Computed values

Cs₄AuBr₃ in Cmmm, No. 65, neutral Cs self-interstitial (Csᵢ), 32-atom cell, from the pure elements; r2SCAN; E_f 1.35 eV
Cr2CoB2 in P4/mbm, neutral Co vacancy, 40-atom cell, from the pure elements; HSE06 (remark: doubtful: it includes the strain energy of another functional's geometry); E_f 2.54 eV
Ca₂MgCu₂ in P-3m1, No. 164, neutral H in an interstitial position (Hᵢ), 30-atom cell, from the pure elements; optB88-vdW (remark: doubtful: it includes the strain energy of another functional's geometry); E_f -0.56 eV
Mg₂Ag₃In in Cmmm, No. 65, neutral C in an interstitial position (Cᵢ), 36-atom cell, from the pure elements; PET-OMAD-S (machine-learned potential); E_f 3.25 eV